Computed values

crystal & symmetry & system & method & remark & result \\
\hline
cyclo[CCH2CH2CHCCH2CH2CH]* → cyclo[CCH2CH2CHCCHCH2CH]* + H* on Ir(111) & - & - & r2SCAN+rVV10//rev-vdW-DF2 & not checked against measurements & reaction energy with each species adsorbed separately -0.43 eV \\
gallium zinc oxide (amorphous, 5 Ga per 1 Zn) & - & O atom (bonded to 1 Ga and 2 Zn; to 2 Ga and 2 Zn without the defect; 2.59 Å from the defect) at an O vacancy holding one H (charge -1; as H on metal; the missing O was bonded to 2 Ga and 2 Zn; nearest metals Ga at 1.4 Å, Ga at 1.7 Å, Ga at 2.1 Å, Ga at 3.0 Å and Ga at 3.6 Å) & LAK on r2SCAN geometries & such values missed their lab check; a learned potential made the glass; metals trap two of the electrons, and in HSE06 such forms are almost never as stable as charge +1 & ¹⁷O QCC (C_Q) 4.77 MHz \\
amorphous In-Ga-Zn oxide (In:Ga:Zn = 1:2:1) & - & O atom (bonded to 1 In, 1 Ga and 1 Zn; 2.98 Å from the defect) at an O vacancy holding one H (charge -1; as H on metal; the missing O was bonded to 1 In, 2 Ga and 1 Zn; nearest metals Ga at 1.6 Å, In at 1.8 Å, Ga at 2.1 Å, Zn at 2.6 Å and Zn at 3.6 Å) & LAK on r2SCAN geometries & such values missed their lab check; a learned potential made the glass; metals trap two of the electrons, and in HSE06 such forms are almost never as stable as charge +1 & ¹⁷O QCC (C_Q) 4.48 MHz \\
interstitial H in amorphous In-Ga-Zn-O with an In:Ga:Zn atomic ratio of 3:1:1 & - & 168-atom model no. 8 & DD-PBE0 + transition-state theory with r2SCAN prefactors & a learned potential made the glass; the activation energy is too high, to judge by measurements & base-10 logarithm of the defect diffusivity in cm²/s at 100 °C in the +1 charge state -20.5; base-10 logarithm of the defect diffusivity in cm²/s at 200 °C in the +1 charge state -16.2; base-10 logarithm of the defect diffusivity in cm²/s at 300 °C in the +1 charge state -13.5; base-10 logarithm of the defect diffusivity in cm²/s at 400 °C in the +1 charge state -11.5 \\
the gas-phase dissociation SO(OH)2⁻ (in loosely held pieces) → SO(OH)⁻ + OH & - & parent molecule: sulfurous acid & ωB97M-V//ωB97X-D3(BJ) & not checked against measurements & dissociation energy (T = 0 K) 3.99 eV \\
H-transfer step from adsorbed CH3CHO to the Cu(111) surface, CH3CHO* → CH2CHO* + H* & - & - & RPBE//rev-vdW-DF2 & not checked against measurements & reaction energy with each species adsorbed separately 0.72 eV \\
Si-terminated IrSi(011) slab (axes b < a < c) carrying adsorbed CO & - & - & detailed balance with unit sticking on rev-vdW-DF2 & this method missed its lab check on binding energies & log10(k_des/s⁻¹) at 200 °C 0.9; log10(k_des/s⁻¹) at 300 °C 3.5; log10(k_des/s⁻¹) at 400 °C 5.4 \\
gaseous BMe(NMe2)⁻ & - & singlet, anion of: (dimethylamido)(methyl)boron & ωB97X-D3(BJ) & more diffuse functions might bind the anion more; the ion is at best metastable & zero-point energy 3.276 eV \\
AsH3 adsorbed on bare Rh(111) & - & coverage 1.01 per nm², intact & r2SCAN+rVV10 & at best metastable, as a reacted form is lower in r2SCAN+rVV10 & surface deformation energy 0.06 eV; E_def(adsorbate) 0.08 eV; interaction term of the adsorption energy, with adsorbate and surface in their deformed geometries -1.64 eV; change in nonlocal dispersion energy on adsorption -0.27 eV; zero-point vibrational energy difference upon adsorption 0.07 eV; harmonic wavenumber of the highest-frequency adsorbate mode 2212 cm^-1 \\
(Zn, Si)-codoped w-GaN with Zn on 12.5% and Si on 12.5% of cation sites & - & no applied stress, one SQS realization with cell contents Ga36Zn6Si6N48 & HSE06 & not checked against measurements & longitudinal acoustic velocity along c (open circuit) 8.23 km/s \\
H-terminated AlN(0001) & - & reaction GaCl3(g) + H* → GaCl2* + HCl(g) (exchange with a surface group; the molecule's Cl atom bonds to the surface group's H atom, and the rest of the molecule stays on the surface) at a surface Al atom, three-quarters of the surface atoms H-terminated, A = 1.00 nm² per cell & r2SCAN+rVV10 & - & Bader atomic charge Q(Al) of the reacting atom in the transition-state structure 2.38 e; Bader atomic charge Q(H) of the reacting atom in the transition-state structure -0.31 e; Bader atomic charge Q(Ga) of the reacting atom in the transition-state structure 1.23 e; Bader atomic charge Q(Cl) of the reacting atom in the transition-state structure -0.48 e \\
Cu(P(CH3)3)(acac) adsorbed on Al-terminated θ-CuAl2(001) & - & acac: acetylacetonate & rev-vdW-DF2 & a bond is so stretched that an adsorbate may be little more than its pieces & maximum C-P bond length within the adsorbate 1.84 Å \\
pristine TiN(100) & - & O atom (bonded to N, and to Ti of the surface) of intact adsorbed NO, adsorbate coverage of 0.86 per nm² & RPBE ΔSCF on r2SCAN+rVV10 geometries & its lab check passed, but had no case like this & O 1s core-level binding energy (CLBE, Fermi-level reference, aligned to one measured peak) 531.30 eV \\
Ge–Si bond cleavage in GeHF2-SiH3 (a cluster model of SiGe) by HF2⁻ in aqueous solution & - & 3 additional explicit water molecules, 1 M etchant, associative mechanism & LC-ωPBE-D3(BJ)/SMD//B3LYP-D4 & this method missed its lab check; B3LYP-D4 and ωB97M-V disagree, so the saddle may be misplaced; ωB97M-V's barriers for Ge and SiGe are far above those from measured etch rates & activation free energy at 25 °C (largest rise from the reactants or any earlier minimum) 166.7 kJ mol⁻¹; log10 of the pseudo-first-order Eyring rate constant per bond in s⁻¹ at 25 °C and 1 mol/L etchant -16.4 \\
substitutional Si on the Ru site in amorphous Ru70Ta30 & - & sample mean, one value per site & PBEsol on r2SCAN geometries & not checked against measurements; a learned potential made the glass & formation energy of the substitutional atom, bulk Si and Ru references -1.37 eV \\
isolated system of one neutral oxygen atom and one neutral niobium atom & - & lowest state found, referenced to the free atoms & scalar-relativistic Hartree-Fock & not checked against measurements & V(r = 1 Å) 37.15 eV; V(r = 1.1 Å) 19.63 eV; V(r = 1.2 Å) 9.261 eV; V(r = 1.3 Å) 3.040 eV; V(r = 1.4 Å) -0.607 eV \\
OH-terminated amorphous SiO2 (4.1 OH nm⁻²) & - & band of the O-H stretch of hydrogen-bonded OH bonded to Si (the lower in wavenumber of 2 such; one mode per cell), slab model with a cell area of 1.5 nm² & PBEsol & one small patch, and a learned potential made the glass & average interatomic distance in the bonds that stretch 1.000 Å \\
the gas-phase dissociation RhCl(NH2) → Rh(NH2) + Cl & - & - & ωB97M-V//ωB97X-D3(BJ) & not checked against measurements; a ground state's spin is unsure & BDE(0 K) 3.37 eV \\
adsorbate-free In2O3(111) (bixbyite) & - & reaction In(hfac)2* + Hhfac(g) → In(hfac)3* + H* (on O) at a top In atom (originally bonded to 5 O), in-plane supercell area: 1.78 nm2 & ωB97M-V//r2SCAN+rVV10 & not checked against measurements; a state may be metastable; crowded by its periodic images & reaction energy of ligand uptake -1.44 eV \\
single Co adatom on Ru(0001) with In in a quarter of its top layer & - & - & transition-state theory on r2SCAN+rVV10 with PBEsol's prefactor & not checked against measurements; the slab's magnetism may be an artefact; the added element's arrangement is assumed; the prefactor is assumed, and may be tenfold off & surface exchange rate per path for the adatom at 25 °C 2.4e-16 s⁻¹; surface exchange rate per path for the adatom at 100 °C 1.1e-10 s⁻¹; surface exchange rate per path for the adatom at 250 °C 0.00032 s⁻¹; surface exchange rate per path for the adatom at 400 °C 1.2 s⁻¹ \\
a-InGaZnO4 (cooling rate 3 K/ps) & - & O atom (bonded to 3 Ga; 2.60 Å from the defect) at interstitial H (charge -1; as a hydroxyl; nearest metals Ga at 2.4 Å, Ga at 2.5 Å, Zn at 2.5 Å, Ga at 2.8 Å and In at 2.8 Å) & HSE06 on r2SCAN geometries & such values missed their lab check; a learned potential made the glass; the structure isn't a minimum in HSE06; metals trap two of the electrons, and in HSE06 such forms are almost never as stable as charge +1; includes a lasting rearrangement of the glass & ¹⁷O QCC (C_Q) 4.65 MHz \\
Si0.5Ge0.5(100)-(2×1), with one F on each dimer atom & - & etch step (*Si)2(*SiF)GeF → the surface without it + GeF2(g) (GeF2 leaving, with its neighbour's F), four-coordinate germanium site, initial bond distances 1.74 Å to fluorine and 2.40, 2.41 and 2.46 Å to silicon, 1.22 nm² cell & HSE06-D3(BJ)//r2SCAN+rVV10 & r2SCAN+rVV10 missed its lab check on barriers; for the first to leave a perfect terrace; one random arrangement of the alloy; other bonds change too; the products lie above the transition state; the saddle covers only part of the step & overall activation energy with desorption included, taken as the largest climb from any state to a later one 4.46 eV \\
amorphous In-Ga-Zn-O (In:Ga:Zn = 10:1:1) & - & O atom (bonded to 4 In; 3.41 Å from the defect) at interstitial H (charge -1; as a hydroxyl; nearest metals Zn at 2.5 Å, In at 2.6 Å, In at 2.6 Å, In at 3.0 Å and In at 3.3 Å) & r²SCAN & such values missed their lab check; a learned potential made the glass; it may ionize in a larger cell; metals trap two of the electrons, and in HSE06 such forms are almost never as stable as charge +1 & ¹⁷O QCC (C_Q) -1.94 MHz; quadrupole asymmetry parameter η 0.55 \\
O vacancy capturing one H in amorphous Ga-Zn-O (Ga:Zn = 1:5) & - & Fermi level at the CB minimum, reservoirs ½O2 and ½H2 & r²SCAN & a learned potential made the glass; not checked against measurements; some of its traps are shallow in r2SCAN, and may ionise in a larger cell & standard deviation of the formation energy over sites, charge state -1 0.29 eV \\
gaseous Li(dmae) & - & name: (2-dimethylaminoethoxo)lithium & ωB97X-D3(BJ) & - & Hirshfeld charge q(Li) 0.45 e; Hirshfeld charge on the 2-dimethylaminoethoxo ligand -0.45 e \\
GaN (space group P6_3mc) doped with 9.2×10²⁰ cm⁻³ of Be replacing 2.08% of the Ga atoms & - & neutral dopants in a periodic supercell, undoped r2SCAN lattice parameters, without SOC & TASK on r2SCAN geometries & the same calculation in HSE06 missed its lab check & increase in the optical gap ΔEg,opt 0.234 eV; m*h,opt 1.44 m₀; unscreened free-carrier plasma energy 0.936 eV \\
Al$_3$Y & P6$_3$/mmc, hexagonal & chlorine dopant on an aluminum site & LAK + defect scattering theory & not checked against measurements & direction-averaged residual resistivity per atomic percent in the dilute limit 53.3 μΩ cm per at.% \\
monoclinic hafnium(IV) oxide & - & arsenic-for-oxygen substitution (As(O)), O site, CN = 3 (Hf), d_avg = 2.08 Å, M = 0 μB (q = +7), 1 μB (q = +6) & HISS & it has rearranged away from the named sites; one charge is never the lowest (negative U); an unsure charge correction; the carrier changes its orbital on the way; one vibration describes it poorly; such barriers missed their lab check, and real ones can be far lower & Marcus barrier for conduction-band electron capture by the +7 charge state 0.17 eV \\
β-Si3N4(0001) termination carrying 6.0 NH2 + 6.0 NH per nm² & - & C atom (in C4H11NSi; bonded to H, N and C) of the adsorbed product of the step N-SiH2(NEt2)* + H → N-SiH2(NEtCHMe)* + H2 (earlier: SiH2(NEt2)2 binds at N-H and loses NEt2 as HNEt2), adsorbate coverage of 0.67 per nm² & r2SCAN on r2SCAN+rVV10 geometries & the product may have lower forms & ground-state q_Bader(C) 0.34 e; Bader charge of C with the core hole (hole charge included) -0.63 e; ground-state μ_spin(C) 0.40 Bohr magnetons; local spin magnetic moment on C in the core-hole state 0.28 Bohr magnetons; adsorbate's uptake of Bader electrons in response to core ionisation (overstates the charge transfer) 0.17 \\
the gas-phase reaction SiMe3(OMe) → SiHMe3 + HCHO & - & - & PBE0-D3(BJ) & not checked against measurements & ΔH_rxn at 298 K 195.4 kJ mol⁻¹; molar reaction entropy Δ_rS_m at 298 K and 1 bar 145 J/(mol K) \\
W (wolfram) & Im-3m & Br–vacancy complex, Br coordinated by 14 W, vacancy formation energy included, Br referenced to gas-phase Br2 & PBEsol on rescaled r2SCAN geometries & not checked against measurements & energy of solution ΔE_sol (ZPE not included) 4.01 eV; solution energy including r2SCAN zero-point energy 4.01 eV \\
amorphous Ga2O3 & - & Ga atom (neighbours O at 1.80, 1.84 and 1.90 Å; nearest metal Ga at 2.61 Å; 3.78 Å from the defect) at an O vacancy holding one H (charge 0; as H on metal; the missing O was bonded to 3 Ga; nearest metals Ga at 1.7 Å, Ga at 1.8 Å, Ga at 2.4 Å, Ga at 3.0 Å and Ga at 3.2 Å) & LAK on r2SCAN geometries & not checked against measurements; a learned potential made the glass; the isotropic part lacks core polarization; this form is never the stable one in HSE06 & a_iso for ⁶⁹Ga 1149 MHz; smallest-magnitude ⁶⁹Ga A-tensor principal value 1082 MHz; principal ⁶⁹Ga hyperfine coupling constant of intermediate magnitude 1089 MHz; ⁶⁹Ga hyperfine tensor eigenvalue of greatest magnitude 1277 MHz \\